Calculated properties

La5Y3S8 (R-3m) by r²SCAN → field gradient Vzz (Y) 0.71 ×10²¹ V/m², field gradient's asymmetry (Y) 0.72
MgTiTeO6 (P-31c) by r²SCAN → bulk over shear modulus 1.92, longitudinal sound speed 6.72 km/s, transverse sound speed 3.73 km/s, mean sound speed 4.15 km/s, Debye temperature 553 K, minimum lattice thermal conductivity 1.6 W/(m K)